ωB97M-V//r2SCAN+rVV10 with a CCSD(T) cluster correction gives the etch step (*O)2SiF2 + CF3(g) → (*O)SiF2(CF3) + *O• (CF3• breaking the Si-O back bond, from the Si side) on SiO2(0001) (α-quartz) bearing 9.7 F nm⁻² (1.44 nm² supercell) (remark: this method missed its lab check on barriers; semilocal DFT tends to lower or remove radicals' barriers) an activation barrier (from the adsorbed state) of 3.08 eV, a transition-state energy (relative to the separated reactants) of 2.93 eV, a reverse barrier of 0.31 eV and an overall barrier (largest rise from any state to a later one) of 3.08 eV.